Simulation summary

| Compound | Symmetry | System | observed | Functional | Remark | Result |
|---|---|---|---|---|---|---|
| perovskite potassium magnesium hydride | - | - | - | r2SCAN | - | density 1.73 g/cm³; formation energy ΔEcp relative to the most competing phases -17 meV/atom; E_coh per atom 2.27 eV per atom |
| Cs2Se | Pnma | temperature: 300 | - | Boltzmann equation in PET-MAD, on a structure that the potential relaxed and DFT didn't | - | isotropic average of the lattice thermal conductivity κl at room temperature from MLP-based BTE calculations 0.38 W/(m K); highest principal lattice thermal conductivity at room temperature from the Peierls–Boltzmann equation with a machine-learned force field 0.43 W/(m K); smallest principal value of the MLIP-based BTE lattice thermal conductivity tensor at room temperature 0.34 W/(m K); highest-to-lowest directional ratio of lattice thermal conductivity κl at room temperature obtained by solving the BTE with a machine learning potential (MLP) 1.25; average lattice thermal conductivity without isotope scattering at room temperature from the Boltzmann transport equation with a machine-learned interatomic potential 0.38 W/(m K); mean frequency-normalised phonon linewidth at room temperature from MLIP-based Boltzmann transport 7.5 % |
| NaPH₂S₄ | #43 | - | - | QSGW | - | calculated band-gap energy 5.2 eV |
| Y2TeF4 | R-3m | - | - | HSE06 | - | calculated band-gap energy 3.0 eV |
| chalcopyrite CaGeN₂ | - | - | - | r2SCAN | - | effective mass of electrons 0.33 mₑ |
| potassium scandium double tungstate (KScW₂O₈) | #164 | - | - | r2SCAN | - | total (electronic + ionic) dielectric constant 8 |
| Tl₂ZnGeO₄ | #82 | - | - | r2SCAN | - | density 7.88 g/cm³; formation energy ΔEcp relative to the most competing phases 38 meV/atom; E_coh per atom 3.99 eV per atom |
| bismuth cadmium palladium oxide Bi₂CdPdO₆ | #146 | - | - | vdW-DF3-opt2 | - | formation energy from the elements -1.1 eV per atom |
| RbN3 | C2/m | - | - | r2SCAN | - | volume per atom 19 Å3/atom |
| SbOI | Pnma | - | - | r²SCAN+D4 | - | net magnetic moment μ 0.0 μB/atom |
| TiSiAs | P4/nmm | - | - | the learned potential PET-MAD, at its own relaxed structure and not DFT's | - | mean atomic volume of the MLFF-optimized structure 15.69 Å3/atom; formation energy ΔEf with structures relaxed and evaluated by a machine-learned interatomic potential -0.684 eV per atom; ML-potential decomposition energy (negative if stable, all structures relaxed with the same potential) 32 meV/atom |
| chromatite (calcium chromate(VI)) | - | - | formation enthalpy = -1379 kJ/mol, or -2.382 eV/atom (tetragonal) | r²SCAN+rVV10 | - | formation energy from the elements -2.6 eV per atom |
| Li-Pd-In compound LiPd₂In | #139 | - | - | phonons alone in r²SCAN, at 300 K | - | electronic mean free path ℓ at room temperature calculated with r²SCAN 27.9 nm |
| defect chalcopyrite HgIn₂Te₄ | - | - | HgIn2Te4 (defect stannite, I-42m): electronic permittivity = 8.53 (single crystal, along c, 300 K, infrared reflectivity) | r2SCAN | - | high-frequency dielectric constant ε∞ 9.71 |
| ordered Mg₀.₅Cd₀.₅S | #122 | - | - | HSE06+D3 | - | calculated band-gap energy 3.4 eV |
| silver telluride Ag₂Te₃ | #5 | - | - | r²SCAN+rVV10 | without LO-TO splitting | top zone-centre optical mode 161 cm^-1 |
| ordered K₀.₅Na₀.₅MgAs | #99 | - | - | r2SCAN | - | ε_elec from r2SCAN 6.33 |
| CsCl-type iron monosilicide | - | - | - | r2SCAN | - | resistivity ρ at 300 K 12 μΩ-cm |
| SrI2 | Fm-3m | - | - | HSE06 | - | calculated minimum direct energy gap 4.02 eV |
| Ge₃Te₂Se | #156 | - | - | r²SCAN+D4 | - | formation energy from the elements -0.1 eV per atom |
| Pt₂TeCl₂ | #72 | - | - | r²SCAN+rVV10 | - | net magnetic moment μ 0.0 μB/atom |
| Pd-Pt-Cd-In compound PdPt₂CdIn₂ | #65 | - | - | r²SCAN+rVV10 | - | net magnetic moment μ 0.0 μB/atom |
| Be(OH)F | #33 | - | - | r2SCAN | - | net magnetic moment μ 0.0 μB/atom |
| Bi(BF₄)F₂ | #4 | - | - | r²SCAN+rVV10 | - | formation energy from the elements -2.8 eV per atom |